[HSE06 hybrid DFT] hexagonal WP (P6_3/mmc), started as NiAs type: calculated energy band gap = 0.00 eV [experiment: WP (B31, Pnma): band gap = 0 eV (a metal, no gap)]
[rev-vdW-DF2] monoclinic La6AsP3Se2 (C2), +1.6% biaxial strain in the (100) plane: calculated energy band gap = 0.00 eV